Computed values

When a Mo_Al substitutional defect at the Σ3 (112)[1-10] symmetric tilt GB in Al3Sc (L1_2) (solute on the Al site 2.8 Å away from the interface plane, boundary area of 1.64 nm² per solute atom) is calculated with r²SCAN (remark: not checked against measurements), the segregation energy relative to a substitutional site in bulk Al3Sc (negative = favorable segregation) is -0.14 eV.